Calculated properties

Calculations on an In atom (in C2H6In; bonded to 2 C, and to O of the surface) of the adsorbed product of the step O-H* + InMe3 → O-InMe2* + CH4 on (OH + H)/Si0.5Ge0.5(100) (Si–OH and Ge–H on each dimer, alternate sides of the row) (θ = 0.82 nm⁻²) with PBEsol ΔSCF on r²SCAN+rVV10 geometries (remark: its lab check passed, but had no case like this; one random arrangement of the alloy; its calibration, in a metal, may not carry over; the product may have lower forms) yield a BE(In 3d5/2) relative to E_vac of the surface prior to adsorption (single-line experimental calibration) of 449.46 eV.
Calculations on Rh(MeCp)(chd) adsorbed on Rh(111) precovered with 10.2 H per nm² (1.57 nm² cell, chd: 1,3-cyclohexadiene) with rev-vdW-DF2 yield a net QTAIM charge on the adsorbate of 0.27 e, a ΔΦ_ads of -1.55 eV and a highest harmonic wavenumber of the adsorbate of 3129 cm^-1.